Computed values

Q: What does r2SCAN+rVV10 give for cubic ZnS(100) grown on SrCeN2(10-14)?
A: The work of separation W_sep is 1.51 J/m2, the smallest cross-interface atomic separation is 1.95 Å and the interface dipole is 2.01 eV.

Task: estimate the r2SCAN+rVV10 result for Er2O2Se(0001) grown on tetragonal PbTiO3(100).
Answer: work of separation W_sep 1.34 J/m2, smallest cross-interface atomic separation 1.97 Å and interface dipole 0.18 eV

Task: estimate the r2SCAN+rVV10 result for Cu(111)/B-terminated aluminium diboride-structured TiB2(0001).
Answer: work of separation W_sep 4.04 J/m2, work of adhesion (limited to the metal's work of cohesion) 3.71 J/m2, wetting angle θ 0 degrees and interfacial distance 1.82 Å

Task: estimate the r2SCAN+rVV10 result for Al3Sc(111)/Al2O3(01−12) (corundum type) (remark: this method failed a lab check: a work of adhesion's change between two substrates).
Answer: work of separation W_sep 1.25 J/m2, work of adhesion (limited to the metal's work of cohesion) 1.25 J/m2 and wetting angle θ 100 degrees

Q: What does r2SCAN+rVV10 give for Mo(110) on MoC(10−11) (tungsten carbide structure)?
A: The work of separation W_sep is 4.62 J/m2, the work of adhesion (limited to the metal's work of cohesion) is 4.62 J/m2, the wetting angle θ is 68 degrees and the interfacial distance is 2.12 Å.

Task: estimate the r2SCAN+rVV10 result for Mo2GaC(0001) grown on GeAsSe(001) (remark: this method failed a lab check: work of separation).
Answer: work of separation W_sep 2.12 J/m2

Task: estimate the r2SCAN+rVV10 result for LaInO3(100) grown on Ge(110).
Answer: work of separation W_sep 1.49 J/m2, smallest cross-interface atomic separation 1.85 Å and interface dipole -0.61 eV

Q: What does r2SCAN+rVV10 give for La2Zr2O7(110) grown on BaSiN2(010)?
A: The work of separation W_sep is 0.72 J/m2, the smallest cross-interface atomic separation is 2.38 Å and the interface dipole is 1.40 eV.